First-principles data

one additional O atom incorporated in an amorphous TiB2 matrix, in one cell, at the highest saddle of the easiest endless path, with nearby atoms B 1.36, Ti 1.90, Ti 2.04, Ti 2.40 Å away | DFT (r2SCAN) (remark: a learned potential made the glass) | imaginary vibrational frequency of O in the fixed host, lowest of three modes 169 1/cm | O vibrational frequency (host atoms fixed, middle of three modes) 469 1/cm | highest of the three O vibrational frequencies with host atoms fixed 897 1/cm